First-principles data

## orthorhombic LaHf4Mo2 [Amm2]
the learned potential PET-MAD, at its own relaxed structure and not DFT's results
volume in a learned potential, at its own relaxed structure: 21.45 Å³ per atom
formation energy in a learned potential, at its own relaxed structures: 0.197 eV per atom
energy above rivals in a learned potential, at its own relaxed structures: 267 meV per atom

## Ba3Bi4 [Cmcm]
the learned potential PET-MAD, at its own relaxed structure and not DFT's results
volume in a learned potential, at its own relaxed structure: 39.93 Å³ per atom
formation energy in a learned potential, at its own relaxed structures: -0.986 eV per atom
energy above rivals in a learned potential, at its own relaxed structures: 21 meV per atom